{"formula": "the reaction MoOF4* + Al* → MoOF3* + AlF* on Mo(110)", "xc": "RPBE//rev-vdW-DF2", "remark": "this method puts whole depositions too far uphill", "energy change of the surface reaction, each species adsorbed on its own [eV]": -1.74}
{"formula": "Ru(0001) whose terrace holds 4.0 F atoms per nm²", "case": "etch step *RuO2F + *F → RuO2F2(g) (the Ru is an adatom, and takes F from the terrace), in-plane supercell area: 1.01 nm2", "xc": "rev-vdW-DF2//r2SCAN+rVV10", "remark": "not checked against measurements; a structure isn't fully relaxed", "energy change to the adsorbed product in its lowest-energy binding mode found [eV]": 0.45, "energy cost of releasing the gaseous product from its lowest adsorbed form found [eV]": 4.53}